First-principles data

At the r2SCAN+rVV10 level, the reaction [CH3S]* + Mo(CO)6 → [CH3S]Mo(CO)5* + CO at a full inhibitor layer of methanethiol (bound by MeSH + OH* → CH3S* + H2O; 4.5 per nm²), less one molecule per cell, on amorphous Al2O3 with 7.2 OH per 100 Å² of surface (simulation cell cross-section 1.11 nm²) (remark: an unconfirmed saddle; one patch of a glass that a learned potential made; the slab has a lower form) shows a q_B(reacting S, TS) from Bader charge analysis of -0.70 e, a q_B(reacting Mo, TS) from Bader charge analysis of 1.45 e and a q_B(reacting C, TS) from Bader charge analysis of 1.10 e.
At the r2SCAN+rVV10 level, the reaction BuSH → SBu* + H* (by S-H scission; BuSH = butanethiol) on bare Cu(111) (0.88 nm² cell) shows a q_B(reacting S, TS) from Bader charge analysis of -0.25 e and a q_B(reacting H, TS) from Bader charge analysis of -0.04 e.
According to r2SCAN+rVV10, the etch step SF6(g) → 3 F (each on 1 Pt) + SF3 (near the surface, with no covalent bond to it), where the SF3 is held as a cation (SF6 breaking its S-F bond) on bare Pt(111) surface (1.07 nm^2 surface supercell) (remark: a structure isn't fully relaxed) has a Bader charge of the reacting S atom in the activated complex of 3.05 e and a Bader charge of the reacting F atom in the activated complex of -0.56 e.
At the r2SCAN+rVV10 level, the reaction [C4H3S]* + Ru(tmm)(CO)3 → [C4H3S]Ru(tmm)(CO)2* + CO (Ru(tmm)(CO)3 = tricarbonyl(trimethylenemethane)ruthenium) at a full inhibitor layer of thiophene (bound by thiophene → C4H3S* + ½ H2; 3.9 per nm²), less one molecule per cell, on bare TiN(100) surface (simulation cell cross-section 1.78 nm²) (remark: an unconfirmed saddle) shows a q_B(reacting S, TS) from Bader charge analysis of 0.08 e, a q_B(reacting Ru, TS) from Bader charge analysis of 0.86 e and a q_B(reacting C, TS) from Bader charge analysis of 1.13 e.